First-principles data

| formula | case | functional | remark | Ge 3d5/2 binding energy (referenced to the vacuum level of the adsorbate-free surface, calibrated to one measured line) [eV] | germanium 3d5/2 core-electron binding energy shift (ΔCEBE) from the same level in the substrate [eV] |
|---|---|---|---|---|---|
| bare (100)-oriented germanium surface with asymmetric dimers in a primitive (2×2) pattern | surface Ge atom (bonded to 3 Ge, and to Ta of the adsorbate; 0.2 Å below the adsorbate-free surface's top heavy atom) beside the adsorbed product of the step Ta(NMe2)5 → Ta(NMe2)4* + NMe2*, coverage 0.78 per nm² | HSE06 ΔSCF on r²SCAN+rVV10 geometries | its lab check passed, but had no case like this; a 3p hole stands in for the 3d one; the product may have lower forms | 33.67 | -0.15 |